Calculated properties

formula	case	functional	remark	result
the aqueous cleavage of the Si-O bond of Si(OH)F2-OSi(OH)3 (a cluster model of SiO2) by water (helped by NH3)	3 further explicit waters, etchant at 1 mol/L, associative path	LC-ωPBE-D3(BJ)/SMD//B3LYP-D4	this method missed its lab check	ΔG of the reactant complex vs. separated reactants (25 °C) -14.4 kJ mol⁻¹; G(TS1) − G(separated reactants) for Si–O bond formation with H transfer at 25 °C 9.3 kJ mol⁻¹; ΔG(INT) vs. separated reactants (adduct, 25 °C) -32.3 kJ mol⁻¹; Gibbs free energy of TS2 (Si–O bond cleavage) relative to the separated reactants at 25 °C 25.3 kJ mol⁻¹; G_rel of the product complex (25 °C, reference: infinitely separated reactants) -4.6 kJ mol⁻¹
aqueous cleavage of the Si-H bond of Si-H on the dimer of a nine-atom cage cut from Si(100) and capped with H (a cluster model of silicon) by OH⁻ with N(CH3)4⁺	3 further explicit waters, etchant at 1 mol/L, its parts already together, associative path	PBE0-D3(BJ)/SMD//B3LYP-D4	this method missed its lab check	ΔG of the reactant complex vs. separated reactants (25 °C) 22.9 kJ mol⁻¹; Gibbs free energy of the first transition state (Si-O bond formation) relative to the separated reactants at 25 °C 49.3 kJ mol⁻¹; ΔG(INT) vs. separated reactants (adduct, 25 °C) 23.1 kJ mol⁻¹; relative Gibbs energy of TS2 (Si-H cleavage and H transfer, 25 °C, separated reactants = 0) 59.5 kJ mol⁻¹; G_rel of the product complex (25 °C, reference: infinitely separated reactants) -56.0 kJ mol⁻¹
Si-N bond-breaking step in wet etching of SiCN (modeled by the Si(OH)3-N(CH3)SiH3 cluster) by liquid water	3 further explicit waters, in pure water, associative path	r2SCAN-D4/SMD//B3LYP-D4	this method missed its lab check	ΔG of the reactant complex vs. separated reactants (25 °C) 6.1 kJ mol⁻¹; ΔG(INT) vs. separated reactants (adduct, 25 °C) 68.0 kJ mol⁻¹; G(TS2) − ΣG(isolated reactants) for Si–N bond breaking with 3 H transfers at 25 °C 69.9 kJ mol⁻¹; G_rel of the product complex (25 °C, reference: infinitely separated reactants) -32.0 kJ mol⁻¹
attack of F⁻(aq) that cleaves the Zr–O linkage in Zr(OSiH3)2(OH)–OSiH3 (a molecular model of zirconium silicate)	3 further explicit waters, etchant at 1 mol/L, a path on which the metal first binds the new group	ωB97M-V/SMD//B3LYP-D4	this method missed its lab check; includes the metal's uptake of water; the metal may hold too few waters; forms with a further bridge, which can be much lower, were left out	ΔG of the reactant complex vs. separated reactants (25 °C) -21.7 kJ mol⁻¹; Gibbs free energy of the first transition state (Zr-F bond formation) relative to the separated reactants at 25 °C 7.4 kJ mol⁻¹; relative Gibbs energy of intermediate 1 (bond intact, new group other than H2O on the metal center, 25 °C, separated reactants = 0) -56.4 kJ mol⁻¹; Gibbs free energy of TS2 (2 H transfers) relative to the separated reactants at 25 °C -15.2 kJ mol⁻¹; ΔG(IM2) relative to isolated reactants (bond unbroken, new metal-bound group other than H₂O, T = 25 °C) -27.3 kJ mol⁻¹; Gibbs free energy of TS3 (Zr-O bond cleavage) relative to the separated reactants at 25 °C -3.0 kJ mol⁻¹
H3O⁺-mediated Ga–N bond hydrolysis in Ga(OH)F(H2O)–NHGa(OH)2(H2O) (GaN cluster model) in aqueous solution	3 further explicit waters, etchant at 1 mol/L, hydrolysis	ωB97M-V/SMD//B3LYP-D4	this method missed its lab check; includes the metal's uptake of water; the metal may hold too few waters; forms with a further bridge, which can be much lower, were left out	ΔG of the reactant complex vs. separated reactants (25 °C) -25.1 kJ mol⁻¹; free energy of the activated complex relative to the isolated reactants, Ga-N rupture and H transfer, 25 °C 46.7 kJ mol⁻¹; G_rel of the product complex (25 °C, reference: infinitely separated reactants) -32.1 kJ mol⁻¹
aqueous oxidation of the Si-H bond of Si(OH)-H on an edge of a ten-atom cage cut from silicon and capped with H, as on a (100) face (a cluster model of silicon) by peracetic acid with HF	3 further explicit waters, etchant at 1 mol/L, its parts already together, multistep oxidation	r2SCAN-D4/SMD//B3LYP-D4	this method missed its lab check	ΔG of the reactant complex vs. separated reactants (25 °C) 14.8 kJ mol⁻¹; relative Gibbs free energy of TS1 (Si-O bond forming and 2 H transfers, 25 °C, separated reactants set to zero) 49.8 kJ mol⁻¹; ΔG(INT) vs. separated reactants (adduct, 25 °C) 38.4 kJ mol⁻¹; ΔG(TS2) relative to separated reactants at 25 °C, H–O forms, Si–H breaks, O–O breaks and 4 H transfers 54.7 kJ mol⁻¹; G_rel of the product complex (25 °C, reference: infinitely separated reactants) -424.3 kJ mol⁻¹
wet-etch step in which OH⁻ breaks the Ge-Ge bond of GeH-Ge at a corner of a ten-atom germanium cluster terminated by H (cluster model of the (111) Ge face), in aqueous solution	3 further explicit waters, etchant at 1 mol/L, direct path with no adduct	PBE0-D3(BJ)/SMD//B3LYP-D4	this method missed its lab check	ΔG of the reactant complex vs. separated reactants (25 °C) 24.5 kJ mol⁻¹; Gibbs free energy of the intermediate (bond cleaved, new group on the central atom) relative to the separated reactants at 25 °C 91.1 kJ mol⁻¹; ΔG of TS2 vs. separated reactants (H transfer, 25 °C) 123.4 kJ mol⁻¹; G_rel of the product complex (25 °C, reference: infinitely separated reactants) 61.1 kJ mol⁻¹
aqueous cleavage of the Si-H bond of SiH-H on an edge of a ten-atom cage cut from silicon and capped with H, as on a (100) face (a cluster model of silicon) by acid hydrolysis with H3O⁺	3 further explicit waters, etchant at 1 mol/L, direct path with no adduct	ωB97M-V/C-PCM//B3LYP-D4	this method missed its lab check; probably too high, as the hydronium must stay beside the bond	ΔG of the reactant complex vs. separated reactants (25 °C) 43.0 kJ mol⁻¹; relative Gibbs free energy of the TS for Si–O formation, Si–H cleavage and 2 H transfers at 25 °C (separated reactants = 0) 140.6 kJ mol⁻¹; G_rel of the product complex (25 °C, reference: infinitely separated reactants) -3.8 kJ mol⁻¹
aqueous CH3C(O)OOH oxidation of Si-C in Si(OH)2F-CH3, a cluster model for low-k organosilicate glass	3 further explicit waters, etchant at 1 mol/L, multistep oxidation	r2SCAN-D4/SMD//B3LYP-D4	this method missed its lab check	ΔG of the reactant complex vs. separated reactants (25 °C) 10.7 kJ mol⁻¹; ΔG(INT) vs. separated reactants (adduct, 25 °C) 50.7 kJ mol⁻¹; Gibbs energy of the second transition state relative to the separated reactants (C-O forms, Si-C breaks and O-O breaks, 25 °C) 85.0 kJ/mol; G_rel of the product complex (25 °C, reference: infinitely separated reactants) -315.8 kJ mol⁻¹
bond-breaking attack by aqueous H2O2, whose O–O bond stays intact, on the Zr–O bond of the Zr-silicate model cluster Zr(OH)3–OSi(OH)3	3 further explicit waters, etchant at 1 mol/L, a path on which the metal first binds the new group	PBE0-D3(BJ)/SMD//B3LYP-D4	this method missed its lab check; includes the metal's uptake of water; the metal may hold too few waters; forms with a further bridge, which can be much lower, were left out	ΔG of the reactant complex vs. separated reactants (25 °C) -26.1 kJ mol⁻¹; ΔG(TS3, 2 H transfers) vs. separated reactants at 25 °C -21.1 kJ mol⁻¹
the aqueous cleavage of the Si-O bond of Si(CH3)2-O in the ring Si(CH3)2O(SiH2O)3 (a cluster model of a low-k organosilicate) by F⁻	3 further explicit waters, etchant at 1 mol/L, associative path	r2SCAN-D4/SMD//B3LYP-D4	this method missed its lab check	ΔG of the reactant complex vs. separated reactants (25 °C) 38.6 kJ mol⁻¹; Gibbs free energy of the first transition state (Si-F bond formation) relative to the separated reactants at 25 °C 62.4 kJ mol⁻¹; ΔG(INT) vs. separated reactants (adduct, 25 °C) 60.4 kJ mol⁻¹; Gibbs free energy of TS2 (Si–O bond cleavage) relative to the separated reactants at 25 °C 76.2 kJ mol⁻¹; G_rel of the product complex (25 °C, reference: infinitely separated reactants) 48.2 kJ mol⁻¹
Si nitride Si-N scission by HF (SiF3-NHSiH3 cluster, aqueous phase)	no further explicit waters, etchant at 1 mol/L, associative path	ωB97M-V/C-PCM//B3LYP-D4	this method missed its lab check	ΔG of the reactant complex vs. separated reactants (25 °C) 23.2 kJ mol⁻¹; G(TS1) − G(separated reactants) for Si–F bond formation with H transfer at 25 °C 85.9 kJ mol⁻¹; ΔG(INT) vs. separated reactants (adduct, 25 °C) -48.1 kJ mol⁻¹; G_rel of the product complex (25 °C, reference: infinitely separated reactants) -15.0 kJ mol⁻¹
F⁻ attack on the Si-Si bond of SiH3-SiH3 in aqueous solution (silicon cluster model)	1 further explicit water, etchant at 1 mol/L, associative path	LC-ωPBE-D3(BJ)/SMD//B3LYP-D4	this method missed its lab check; with so few waters the separated reactants lie too high, so the etchant seems too reactive	ΔG of the reactant complex vs. separated reactants (25 °C) 26.5 kJ mol⁻¹; G(first intermediate, adduct) − G(separated reactants) at 25 °C 22.8 kJ mol⁻¹; Gibbs energy of the 2nd intermediate with respect to the infinitely separated reactants at 25 °C (bond ruptured, new group attached to the centre) 64.6 kJ mol⁻¹; ΔG(INT3) vs. separated reactants (bond broken, new group on the center, 25 °C) 61.7 kJ mol⁻¹; Gibbs free energy change at 25 °C from the separated reactants to transition state 4 (H-transfer step) 61.0 kJ mol⁻¹; G_rel of the product complex (25 °C, reference: infinitely separated reactants) -53.5 kJ mol⁻¹
wet chemical oxidation of the In-P bond in InP (cluster model InCl2(H2O)-PH2) by aqueous Br2	3 further explicit waters, etchant at 1 mol/L, multistep oxidation	ωB97M-V/SMD//B3LYP-D4	this method missed its lab check; includes the metal's uptake of water; the metal may hold too few waters	ΔG of the reactant complex vs. separated reactants (25 °C) 11.5 kJ mol⁻¹
the aqueous oxidation of the Ge-Si bond of GeH3-SiH3 (a cluster model of SiGe) by H2SO5	3 further explicit waters, etchant at 1 mol/L, its parts already together, one-step oxidation	ωB97M-V/C-PCM//B3LYP-D4	this method missed its lab check	ΔG of the reactant complex vs. separated reactants (25 °C) 34.4 kJ mol⁻¹; free-energy barrier relative to infinitely separated reactants, Ge-O forms, Si-O forms, Ge-Si breaks, O-O breaks, 2 H transfers, 25 °C 151.4 kJ mol⁻¹; G_rel of the product complex (25 °C, reference: infinitely separated reactants) -427.0 kJ mol⁻¹
the aqueous cleavage of the Si-O bond of Si(CH3)(OH)2-OSiH3 (a cluster model of a low-k organosilicate) by acid hydrolysis with H3O⁺	no further explicit waters, etchant at 1 mol/L, associative path	DLPNO-CCSD(T)/CBS//B3LYP-D4 plus ωB97M-V/SMD solvation	this method missed its lab check; with so few waters the separated reactants lie too high, so the etchant seems too reactive	ΔG of the reactant complex vs. separated reactants (25 °C) -3.8 kJ mol⁻¹; Gibbs free energy of the first transition state (Si-O bond formation) relative to the separated reactants at 25 °C 67.0 kJ mol⁻¹; ΔG(INT) vs. separated reactants (adduct, 25 °C) 56.0 kJ mol⁻¹; Gibbs free energy of TS2 (Si–O bond cleavage) relative to the separated reactants at 25 °C 62.0 kJ mol⁻¹; G_rel of the product complex (25 °C, reference: infinitely separated reactants) 29.6 kJ mol⁻¹
HF-mediated Mo–O bond scission in the MoO3 model cluster MoO2(OH)-OMoO2OH in water	6 further explicit waters, etchant at 1 mol/L, a path on which the metal first binds the new group	ωB97M-V/SMD//B3LYP-D4	this method missed its lab check; includes the metal's uptake of water; the metal may hold too few waters; forms with a further bridge, which can be much lower, were left out	ΔG of the reactant complex vs. separated reactants (25 °C) 2.5 kJ mol⁻¹; G(TS1) − G(separated reactants) for Mo–F bond formation with H transfer at 25 °C 6.4 kJ mol⁻¹; relative Gibbs energy of intermediate 1 (bond intact, new group other than H2O on the metal center, 25 °C, separated reactants = 0) -28.6 kJ mol⁻¹; ΔG of TS2 vs. separated reactants (H transfer, 25 °C) -2.1 kJ mol⁻¹; ΔG(IM2) relative to isolated reactants (bond unbroken, new metal-bound group other than H₂O, T = 25 °C) -8.0 kJ mol⁻¹; Gibbs free energy of TS3 (Mo-O bond cleavage) relative to the separated reactants at 25 °C 22.5 kJ mol⁻¹
the aqueous cleavage of the Sn-O bond of Sn(OH)-OSnOH (a cluster model of SnO) by water	3 further explicit waters, in pure water, hydrolysis	LC-ωPBE-D3(BJ)/SMD//B3LYP-D4	this method missed its lab check; includes the metal's uptake of water; the metal may hold too few waters; forms with a further bridge, which can be much lower, were left out	ΔG of the reactant complex vs. separated reactants (25 °C) -78.3 kJ mol⁻¹; G_rel of the product complex (25 °C, reference: infinitely separated reactants) -65.1 kJ mol⁻¹
attack by the O atom of aqueous NH2OH on SiO2 (modeled by the SiF3-OSiH3 cluster) with rupture of the Si–O bond	3 further explicit waters, etchant at 1 mol/L, associative path	LC-ωPBE-D3(BJ)/SMD//B3LYP-D4	this method missed its lab check	ΔG of the reactant complex vs. separated reactants (25 °C) 28.6 kJ mol⁻¹; Gibbs free energy of the first transition state (Si-O bond formation) relative to the separated reactants at 25 °C 29.2 kJ mol⁻¹; G(first intermediate, adduct) − G(separated reactants) at 25 °C 18.9 kJ mol⁻¹; ΔG of TS2 vs. separated reactants (H transfer, 25 °C) 23.2 kJ mol⁻¹; Gibbs free energy of the second intermediate (adduct) relative to the separated reactants at 25 °C -21.6 kJ mol⁻¹; G(TS3, Si-O forming) − G(separated reactants) at 25 °C -1.5 kJ mol⁻¹
Si(OH)F-Si bond along an edge of a ten-atom silicon cage with H caps, as on Si(100), under aqueous H2O2/F⁻ oxidation	3 further explicit waters, etchant at 1 mol/L, its parts already together, multistep oxidation	ωB97M-V/SMD//B3LYP-D4	this method missed its lab check	ΔG of the reactant complex vs. separated reactants (25 °C) 8.2 kJ mol⁻¹; relative Gibbs free energy of TS1 (Si-O bond forming and 2 H transfers, 25 °C, separated reactants set to zero) 32.5 kJ mol⁻¹; ΔG(INT) vs. separated reactants (adduct, 25 °C) 14.7 kJ mol⁻¹; Gibbs energy at 25 °C of the 2nd TS (forming bond Si–O, breaking bonds Si–Si and O–O, 3 hydrogen transfers) minus that of the separated reactants 39.6 kJ mol⁻¹; G_rel of the product complex (25 °C, reference: infinitely separated reactants) -510.3 kJ mol⁻¹
aqueous-phase Si-N cleavage by HF + H3PO4 in Si(NH2)(OH)2-N(SiH3)2 (SiN cluster model)	3 further explicit waters, etchant at 1 mol/L, its parts already together, associative path	r2SCAN-D4/SMD//B3LYP-D4	this method missed its lab check	ΔG of the reactant complex vs. separated reactants (25 °C) -25.3 kJ mol⁻¹; G(TS1) − G(separated reactants) for Si–F bond formation with H transfer at 25 °C -8.1 kJ mol⁻¹; G(first intermediate, adduct) − G(separated reactants) at 25 °C -37.2 kJ mol⁻¹; ΔG of TS2 vs. separated reactants (H transfer, 25 °C) -31.2 kJ mol⁻¹; Gibbs free energy of the second intermediate (adduct) relative to the separated reactants at 25 °C -30.0 kJ mol⁻¹; Gibbs free energy of TS3 (Si-N bond cleavage) relative to the separated reactants at 25 °C -16.5 kJ mol⁻¹
the aqueous oxidation of the Si-Si bond of Si(SiH3)2F-SiH3 (a cluster model of silicon) by H2SO5	3 further explicit waters, etchant at 1 mol/L, its parts already together, multistep oxidation	r2SCAN-D4/SMD//B3LYP-D4	this method missed its lab check	ΔG of the reactant complex vs. separated reactants (25 °C) 29.2 kJ mol⁻¹; ΔG(INT) vs. separated reactants (adduct, 25 °C) 82.9 kJ mol⁻¹; ΔG(TS2) vs. separated reactants (Si–O formation, Si–Si and O–O scission, H transfer, 25 °C) 75.7 kJ mol⁻¹; G_rel of the product complex (25 °C, reference: infinitely separated reactants) -477.9 kJ mol⁻¹
Si-Ge bond oxidation by H2O2 + HF in water (SiGe, cluster model Si(OH)3-GeH3)	3 further explicit waters, etchant at 1 mol/L, its parts already together, multistep oxidation	LC-ωPBE-D3(BJ)/SMD//B3LYP-D4	this method missed its lab check	ΔG of the reactant complex vs. separated reactants (25 °C) 11.7 kJ mol⁻¹; ΔG(INT) vs. separated reactants (adduct, 25 °C) 70.2 kJ mol⁻¹; relative free energy of TS2 with respect to the isolated reactants (Ge-O formation, Si-Ge and O-O bond cleavage, transfer of 3 H, at 25 °C) 115.0 kJ mol⁻¹; G_rel of the product complex (25 °C, reference: infinitely separated reactants) -471.7 kJ mol⁻¹
aqueous-phase H3O⁺-promoted hydrolysis of the Ge–O linkage in GeH3-OH	3 further explicit waters, etchant at 1 mol/L, associative path	ωB97M-V/SMD//B3LYP-D4	this method missed its lab check	ΔG of the reactant complex vs. separated reactants (25 °C) 20.9 kJ mol⁻¹; G(TS1) − G(separated reactants) for Ge–O bond formation with H transfer at 25 °C 31.4 kJ mol⁻¹; ΔG(INT) vs. separated reactants (adduct, 25 °C) 23.3 kJ mol⁻¹; Gibbs energy of the Ge–O cleavage/H-transfer transition state TS2 at 25 °C relative to the reactants at infinite separation 34.2 kJ mol⁻¹; G_rel of the product complex (25 °C, reference: infinitely separated reactants) 21.3 kJ mol⁻¹
the aqueous cleavage of the Ge-O bond of Ge(OH)F2-OSiH3 (a cluster model of SiGe's oxide) by OH⁻	3 further explicit waters, etchant at 1 mol/L, associative path	PBE0-D3(BJ)/SMD//B3LYP-D4	this method missed its lab check	ΔG of the reactant complex vs. separated reactants (25 °C) -27.9 kJ mol⁻¹; Gibbs free energy of the first transition state (Ge-O bond formation) relative to the separated reactants at 25 °C -11.1 kJ mol⁻¹; G(first intermediate, adduct) − G(separated reactants) at 25 °C -19.8 kJ mol⁻¹; Gibbs free energy of TS2 (2 H transfers) relative to the separated reactants at 25 °C -17.4 kJ mol⁻¹; Gibbs free energy of the second intermediate (adduct) relative to the separated reactants at 25 °C -86.9 kJ mol⁻¹; G(TS3, Ge-O forming) − G(separated reactants) at 25 °C -55.8 kJ mol⁻¹
the aqueous cleavage of the Ti-O bond of TiF3-OSi(OH)3 (a cluster model of a silicate of Ti) by H3PO4	3 further explicit waters, etchant at 1 mol/L, a path on which the metal first binds the new group	ωB97M-V/SMD//B3LYP-D4	this method missed its lab check; includes the metal's uptake of water; the metal may hold too few waters; forms with a further bridge, which can be much lower, were left out	ΔG of the reactant complex vs. separated reactants (25 °C) -39.2 kJ mol⁻¹; Gibbs free energy of the first transition state (Ti-O bond formation) relative to the separated reactants at 25 °C -9.8 kJ mol⁻¹; relative Gibbs energy of intermediate 1 (bond intact, new group other than H2O on the metal center, 25 °C, separated reactants = 0) -53.0 kJ mol⁻¹; ΔG of TS2 vs. separated reactants (H transfer, 25 °C) -30.4 kJ mol⁻¹; ΔG(IM2) relative to isolated reactants (bond unbroken, new metal-bound group other than H₂O, T = 25 °C) -35.4 kJ mol⁻¹; Gibbs free energy of TS3 (Ti-O bond cleavage) relative to the separated reactants at 25 °C 0.6 kJ mol⁻¹
aqueous-phase rupture of the Si-H bond of the Si model Si(SiH3)F2-H by HF2⁻ accompanied by NH4⁺	3 further explicit waters, etchant at 1 mol/L, its parts already together, associative path	r2SCAN-D4/SMD//B3LYP-D4	this method missed its lab check	ΔG of the reactant complex vs. separated reactants (25 °C) 22.9 kJ mol⁻¹; G(first intermediate, adduct) − G(separated reactants) at 25 °C -7.5 kJ mol⁻¹; ΔG‡ of TS2 (Si–F bond making with H transfer, 25 °C) measured from the separated reactants 23.3 kJ mol⁻¹; Gibbs free energy of the second intermediate (adduct) relative to the separated reactants at 25 °C 20.0 kJ mol⁻¹; Gibbs free energy of TS3 relative to separated reactants (Si–H cleavage and H transfer, 25 °C) 11.0 kJ mol⁻¹; G_rel of the product complex (25 °C, reference: infinitely separated reactants) -119.6 kJ mol⁻¹
aqueous cleavage of the Si-H bond of Si-H on the dimer of a nine-atom cage cut from Si(100) and capped with H (a cluster model of silicon) by HF2⁻ with NH4⁺	3 further explicit waters, etchant at 1 mol/L, its parts already together, associative path	PBE0-D3(BJ)/SMD//B3LYP-D4	this method missed its lab check	ΔG of the reactant complex vs. separated reactants (25 °C) 27.5 kJ mol⁻¹; ΔG(INT) vs. separated reactants (adduct, 25 °C) 65.6 kJ mol⁻¹; relative Gibbs energy of TS2 (Si-H cleavage and H transfer, 25 °C, separated reactants = 0) 112.5 kJ mol⁻¹; G_rel of the product complex (25 °C, reference: infinitely separated reactants) 5.1 kJ mol⁻¹
attack of HF2⁻ on Si(OH)3-OHf(OH)3 (a cluster representing hafnium silicate) that breaks the Si–O bond in water	3 further explicit waters, etchant at 1 mol/L, associative path	LC-ωPBE-D3(BJ)/SMD//B3LYP-D4	this method missed its lab check; includes the metal's uptake of water; the metal may hold too few waters; forms with a further bridge, which can be much lower, were left out	ΔG of the reactant complex vs. separated reactants (25 °C) -54.6 kJ mol⁻¹
Si nitride Si-N scission by HF (Si(OH)3-NH2 cluster, aqueous phase)	no further explicit waters, etchant at 1 mol/L, associative path	DLPNO-CCSD(T)/CBS//B3LYP-D4 plus ωB97M-V/SMD solvation	this method missed its lab check	ΔG of the reactant complex vs. separated reactants (25 °C) 5.4 kJ mol⁻¹; Gibbs free energy of the first transition state (Si-F bond formation) relative to the separated reactants at 25 °C 25.6 kJ mol⁻¹; ΔG(INT) vs. separated reactants (adduct, 25 °C) -72.5 kJ mol⁻¹; Gibbs free energy of TS2 (Si–N bond cleavage) relative to the separated reactants at 25 °C -53.1 kJ mol⁻¹; G_rel of the product complex (25 °C, reference: infinitely separated reactants) -65.0 kJ mol⁻¹
the aqueous cleavage of the Si-H bond of SiH2(OH)-H by F⁻	3 further explicit waters, etchant at 1 mol/L, associative path	r2SCAN-D4/SMD//B3LYP-D4	this method missed its lab check	ΔG of the reactant complex vs. separated reactants (25 °C) 12.5 kJ mol⁻¹; Gibbs free energy of the first transition state (Si-F bond formation) relative to the separated reactants at 25 °C 36.1 kJ mol⁻¹; G(first intermediate, adduct) − G(separated reactants) at 25 °C 29.4 kJ mol⁻¹; Gibbs energy of the 2nd intermediate with respect to the infinitely separated reactants at 25 °C (bond ruptured, new group attached to the centre) 65.4 kJ mol⁻¹; ΔG(separated reactants → H-transfer TS3) at 25 °C 75.5 kJ mol⁻¹; G_rel of the product complex (25 °C, reference: infinitely separated reactants) -56.3 kJ mol⁻¹
the aqueous cleavage of the Si-O bond of Si(OH)3-OH by water (helped by H3PO4)	3 further explicit waters, etchant at 1 mol/L, associative path	LC-ωPBE-D3(BJ)/SMD//B3LYP-D4	this method missed its lab check	ΔG of the reactant complex vs. separated reactants (25 °C) 14.6 kJ mol⁻¹